β-Si₃N₄(0001) terminated with 6.0 NH₂ and 6.0 NH groups per nm², reaction N-H* + TiCp(NMe2)3 → N-Ti(C5H5)(NMe2)2* + HNMe2 (first ligand exchange), lateral cell size 1.50 nm² / r²SCAN+rVV10 / H-N distance at the transition state (a bond that the reaction forms) 1.15 Å / Ti-N distance at the transition state (a bond that the reaction forms) 2.86 Å / N-H distance at the transition state (a bond that the reaction breaks) 1.55 Å / Ti-N distance at the transition state (a bond that the reaction breaks) 2.19 Å
hydroxylated monoclinic HfO₂(1̄11) surface bearing 2.3 terminal OH and 2.3 bridging OH per nm², reaction O-H* + O-SiH(NMe2)2* → (O)2SiH(NMe2)* + HNMe2 (later ligand exchange; following O-H* + SiH(NMe2)3 → O-SiH(NMe2)2* + HNMe2; the grafted Si is bonded to one O of the surface), lateral cell size 1.31 nm² / r²SCAN+rVV10 (remark: other bonds change too) / H-N distance at the transition state (a bond that the reaction forms) 1.32 Å / Si-O distance at the transition state (a bond that the reaction forms) 1.83 Å / O-H distance at the transition state (a bond that the reaction breaks) 1.21 Å / Hf-N distance at the transition state (a bond that the reaction breaks) 3.32 Å / Si-N distance at the transition state (a bond that the reaction breaks) 1.83 Å / lower bound on the transition state's imaginary frequency 818 cm-1